At the r²SCAN level, CoNi3Se6 (R3) shows a density of states at the Fermi level of 0.50 per eV per atom.
According to r²SCAN, Zr8ON2 (C2/m) has a density of states at the Fermi level of 0.58 per eV per atom.
According to r2SCAN+rVV10, As4NbSr3 (Pnma) has a density of states at the Fermi level of 0.11 per eV per atom.
At the r²SCAN level, Ba3Rh4Zn2 (C2/m) shows a density of states at the Fermi level of 0.34 per eV per atom.
At the r²SCAN level, Ag2Ca3Pd (Cmmm) shows a density of states at the Fermi level of 0.56 per eV per atom.
According to r²SCAN, CaMg14Si (Amm2) has a density of states at the Fermi level of 0.42 per eV per atom.
According to r²SCAN, BaCaZn2Ga2 (P-3m1) has a density of states at the Fermi level of 0.37 per eV per atom.
At the r²SCAN level, MgNi2Y (Amm2) shows a density of states at the Fermi level of 0.57 per eV per atom.
At the r²SCAN level, BiO8Pd6 (Fm-3m) shows a density of states at the Fermi level of 0.33 per eV per atom.
According to r2SCAN+U, Ir2NiO6 (P321) has a density of states at the Fermi level of 0.45 per eV per atom.
According to r²SCAN, Cu15Ga (P4/mmm) has a density of states at the Fermi level of 0.31 per eV per atom.
According to r²SCAN, HfIrGa (Pnma) has a density of states at the Fermi level of 0.46 per eV per atom.
According to r²SCAN, La2ScMg6 (P6/mmm) has a density of states at the Fermi level of 0.89 per eV per atom.
At the r²SCAN level, Co2Ni13 (P-1) shows a density of states at the Fermi level of 1.03 per eV per atom.
According to r²SCAN, Co2Ga4MnNi (R-3m) has a density of states at the Fermi level of 0.30 per eV per atom.
According to r²SCAN, Al2PdY6 (P42/mnm) has a density of states at the Fermi level of 0.77 per eV per atom.